DFT results

According to r²SCAN+rVV10, Eu4P2I3 (P-3m1) has an average Bader volume of Eu of 20.9 Å³, an average Bader volume of P of 35.8 Å³ and an average Bader volume of I of 47.5 Å³. At the r2SCAN level, MgGeB2O6 (C2/c) shows a C44 of 135 GPa, a C55 of 124 GPa, a C66 of 147 GPa, a C15 of 37.9 GPa, a C25 of -13.9 GPa and a C35 of 29.0 GPa. According to r²SCAN+rVV10, SrPtBi (I41md) has an imaginary part of the interband dielectric function at 0.5 eV of 26, an imaginary part of the interband dielectric function at 0.75 eV of 29, an imaginary part of the interband dielectric function at 1 eV of 13, an imaginary part of the interband dielectric function at 1.25 eV of 11, an imaginary part of the interband dielectric function at 1.5 eV of 18 and an imaginary part of the interband dielectric function at 2 eV of 12. According to r²SCAN+rVV10, SrAu2S2 (I41/amd) has an average Bader volume of Sr of 18.7 Å³, an average Bader volume of Au of 25.2 Å³ and an average Bader volume of S of 24.7 Å³.